First-principles data

According to HSE06+D3(BJ), LuScCl4Br2 in C2 (remark: doubtful: it includes the strain energy of another functional's geometry) has an enthalpy of mixing ΔH_mix from the C2/m end members ScCl2Br and LuCl2Br of 1.607 meV/atom.